Simulation summary

## CoPt, film with its surfaces parallel to the (001) planes, about 7 Å thick
HSE06 hybrid DFT results
magnetic moment: 1.18 μB per atom

## orthorhombic B4Mn2Ta (Immm)
HSE06 hybrid DFT results
magnetic moment: 0.73 μB per atom